Calculated properties

r²SCAN+rVV10 with HSE06 band edges run on cubic ZnFe2O4(100) on top of cubic CoCr2O4(100) finished: valence offset (film less substrate) = -0.190 eV, conduction offset (film less substrate) = -1.16 eV
r²SCAN+rVV10 with HSE06 band edges run on hexagonal GaN(10-10) on top of pyroxene-type BiGaO3(100), fit 2 finished: valence offset (film less substrate) = 0.461 eV, conduction offset (film less substrate) = 0.720 eV
r²SCAN+rVV10 with HSE06 band edges run on tetragonal CaHCl(001) on top of monoclinic PbTi3O7(001) finished: valence offset (film less substrate) = 0.527 eV, conduction offset (film less substrate) = 2.16 eV
r²SCAN+rVV10 with HSE06 band edges run on cubic CaF2(110) on top of tetragonal CuAlS2(101), fit 2 finished: valence offset (film less substrate) = -5.53 eV, conduction offset (film less substrate) = 0.831 eV
r²SCAN+rVV10 with HSE06 band edges run on P42/nmc ZrO2(100) on R-3m Sb2Te2Se(0001), fit 2 finished: valence offset (film less substrate) = -1.99 eV, conduction offset (film less substrate) = 3.50 eV
r²SCAN+rVV10 with HSE06 band edges run on cubic RbCl(100) on top of cubic InSb(100) finished: valence offset (film less substrate) = -3.67 eV, conduction offset (film less substrate) = 2.40 eV
r²SCAN+rVV10 with HSE06 band edges run on cubic AlSb(110) on top of half-Heusler ZrCoBi(110) finished: valence offset (film less substrate) = -0.357 eV, conduction offset (film less substrate) = -0.0985 eV
r²SCAN+rVV10 with HSE06 band edges run on cubic Y2O3(110) on top of cubic Si(110) finished: valence offset (film less substrate) = -3.89 eV, conduction offset (film less substrate) = 0.676 eV; vs observed: the interface of Si with Y2O3: valence band offset = 1.6 eV (in size, film, XPS), conduction band offset = 3.3 eV (in size, film, XPS)
r²SCAN+rVV10 with HSE06 band edges run on ilmenite-type CaSnO3(0001) on top of trigonal SnS2(0001) finished: valence offset (film less substrate) = 0.931 eV, conduction offset (film less substrate) = 3.45 eV
r²SCAN+rVV10 with HSE06 band edges run on InSe(0001) [P63/mmc] on top of orthorhombic Pb3O4(100), fit 2 finished: valence offset (film less substrate) = 0.789 eV, conduction offset (film less substrate) = 0.169 eV
r²SCAN+rVV10 with HSE06 band edges run on cubic BeSe(110) on top of α-AlAsO4(01-12) finished: valence offset (film less substrate) = 3.37 eV, conduction offset (film less substrate) = 0.477 eV
r²SCAN+rVV10 with HSE06 band edges run on trigonal MgO2H2(0001) on top of foordite SnNb2O6(100) finished: valence offset (film less substrate) = -0.676 eV, conduction offset (film less substrate) = 3.39 eV
r²SCAN+rVV10 with HSE06 band edges run on rock-salt MgO(100) on top of cubic HfO2(111) finished: valence offset (film less substrate) = 0.323 eV, conduction offset (film less substrate) = 1.58 eV
r²SCAN+rVV10 with HSE06 band edges run on β-BaB2O4(11-20) on top of tetragonal K2PdCl4(100) finished: valence offset (film less substrate) = -0.213 eV, conduction offset (film less substrate) = 3.46 eV
r²SCAN+rVV10 with HSE06 band edges run on hexagonal MoS2(0001) on top of pyroxene-type BiGaO3(010) finished: valence offset (film less substrate) = -0.243 eV, conduction offset (film less substrate) = -1.74 eV
r²SCAN+rVV10 with HSE06 band edges run on rhombohedral NaNO3(10-11) on top of hexagonal ZnO(11-20) finished: valence offset (film less substrate) = -1.44 eV, conduction offset (film less substrate) = 1.16 eV